Computed values

niobium vanadium oxide NbVO4 (No. 31)
functional: PBEsol
calculated energy gap: 0.00 eV

manganese gold cobalt germanide MnAuCoGe (No. 216)
functional: HSE06
calculated energy gap: 0.00 eV

hafnium silicide HfSi (No. 194)
functional: LDA
calculated energy gap: 0.00 eV

Ca2Pd4As3Sb (P-4m2), on the lattice of Ba2Pd4As3Sb
functional: HSE12s
calculated energy gap: 0.00 eV

sodium barium tantalum oxide NaBa4Ta3O12 (No. 229)
functional: HSEsol+SOC
calculated energy gap: 4.49 eV

SrCuSn intermetallic (No. 194)
functional: HSEsol
calculated energy gap: 0.00 eV

cesium cadmium zinc fluoride Cs2CdZnF6 (No. 225)
functional: optB88-vdW
calculated energy gap: 3.61 eV

HfCuSn intermetallic (No. 194)
functional: HSE06
calculated energy gap: 0.00 eV

tin mercury zinc selenide SnHg2Zn3Se6 (No. 5)
functional: PBEsol
calculated energy gap: 0.00 eV

Pt2NiAl3 intermetallic (No. 122)
functional: PBEsol
calculated energy gap: 0.00 eV

vanadium titanium carbide VTi5C6 (No. 12), -0.75% biaxial strain in the (100) plane
functional: PBEsol
calculated energy gap: 0.00 eV

BiMg2KCsSb (No. 39), on the lattice of RbKMg2BiSb
functional: HSE06
calculated energy gap: 1.43 eV

calcium platinum silver antimonide Ca2Pt4AgSb3 (No. 115)
functional: HSE06
calculated energy gap: 0.00 eV

chalcopyrite AlAgS2, -1% biaxial strain in the (100) plane
functional: SCAN
calculated energy gap: 2.44 eV
observed: unstrained AlAgS2 (chalcopyrite, I-42d): band gap = 3.13 eV

zirconium tin platinum sulfide ZrSnPt2S8 (No. 12), on the lattice of TiSnPt2S8
functional: r2SCAN
calculated energy gap: 0.75 eV

Zr3GeP (P1), Cm order with 38% unlike pairs
functional: HSE06
calculated energy gap: 0.00 eV

Y2ScAlO6 (R-3)
functional: HSE06
calculated energy gap: 6.02 eV

KrF3 (No. 14)
functional: vdW-DF3-opt1
calculated energy gap: 2.52 eV

potassium cadmium chloride K4CdCl6 (No. 167), +3% biaxial strain in the (0001) plane
functional: HSE06
calculated energy gap: 5.36 eV

V8CrMo (C2/m), on the lattice of TaV8Mo
functional: HSE06
calculated energy gap: 0.00 eV

Sr2Cs2AsSb (No. 99)
functional: HSE06
calculated energy gap: 1.89 eV

IrCo3Ni intermetallic (No. 44)
functional: PBEsol
calculated energy gap: 0.00 eV

V2W2Se3Te5 (No. 156)
functional: HSEsol
calculated energy gap: 0.00 eV

Mn2CoAl3 (P4/mmm), +3% biaxial strain in the (001) plane
functional: r²SCAN-L
calculated energy gap: 0.00 eV